Within rev-vdW-DF2, HCO adsorbed on Ir(211) precovered with 1.8 CH2CHCH2 per nm² (1.09 nm² cell) is found to have a nearest surface Ir distance from adsorbate C of 1.94 Å, a nearest surface Ir distance from adsorbate O of 2.11 Å, a C–H bond length in the adsorbate of 1.11 Å and a C–O bond length in the adsorbate of 1.28 Å.